{"formula": "CF4 adsorbed on hydroxylated rutile SnO2(110), with 4.7 terminal OH and 4.7 bridging OH per nm²", "case": "coverage 0.78 per nm², intact", "xc": "r2SCAN+rVV10", "remark": "not checked against measurements; depends on the slab's thickness", "adsorption energy (negative if bound) [eV]": -0.27}
{"formula": "zinc-blende GaP", "sg": "F-43m, No. 216", "case": "complex formed by Mg incorporated on the Ga sublattice and Mg incorporated on the Ga sublattice, charge -1, spin 1/2, about C2v symmetry, nucleus: P with 4 Ga at 2.36 to 2.37 Å, 7.71 Å from the atom with the most spin, mean of 2 alike", "xc": "r2SCAN on HSE06 geometries", "remark": "probably depends on the cell's size; the isotropic part lacks core polarization", "isotropic ³¹P hyperfine coupling a [MHz]": 14.8, "axial ³¹P hyperfine coupling b (A∥ = a + 2b) [MHz]": 10.5}